Simulation summary

1. CH2CCH* dissociation into CH2C* and CH* on the Al/Rh-terminated RhAl(110) surface: r2SCAN+rVV10//rev-vdW-DF2 (remark: not checked against measurements) reaction energy (each species adsorbed separately) 1.21 eV
2. CHCHCHCHCH* + O* → CHCHCHCHC* + OH* step on the (10-11) surface of Ru: RPBE//rev-vdW-DF2 (remark: not checked against measurements) reaction energy (each species adsorbed separately) -0.03 eV
3. elementary step CH2C(C)CH2(ad) → CH2CC(ad) + CH2(ad) on ε-TaN(10-11) terminated by N atoms: RPBE//rev-vdW-DF2 (remark: not checked against measurements) reaction energy (each species adsorbed separately) -0.74 eV
4. COOH* dissociation into CO* and OH* on Ir(111): RPBE//rev-vdW-DF2 (remark: not checked against measurements) reaction energy (each species adsorbed separately) -0.31 eV
5. Ni(CO)4* → Ni(CO)3* + CO* on Ni/Si-terminated NiSi(111) with 5.2 Si/nm² preadsorbed, supercell area of 1.16 nm²: r2SCAN+rVV10//rev-vdW-DF2 (remark: this method puts whole depositions too far uphill; the surface itself rearranges; an adsorbed state may be short-lived) reaction energy (each species adsorbed separately) -0.97 eV
6. reaction Cu(dmap)* + H* → Cu* + Hdmap* on Cu(111), Hdmap: 1-dimethylamino-2-propanol, dmap: 1-dimethylamino-2-propoxide: optB88-vdW//rev-vdW-DF2 (remark: this method puts whole depositions too far uphill) reaction energy (each species adsorbed separately) 0.53 eV
7. H-transfer step from adsorbed CH3CH(CH3)OH to the Mo(110) surface, CH3CH(CH3)OH* → CH3CH(CH2)OH* + H*: r2SCAN+rVV10//rev-vdW-DF2 (remark: not checked against measurements) reaction energy (each species adsorbed separately) -0.64 eV
8. AlH3F* dissociation to AlH2F* + H* on the (110) face of the γ phase of TiAl, Al-terminated: r2SCAN+rVV10//rev-vdW-DF2 (remark: this method puts whole depositions too far uphill; a bond is so stretched that an adsorbate may be little more than its pieces; the slab's lower magnetic state isn't used) reaction energy (each species adsorbed separately) -0.18 eV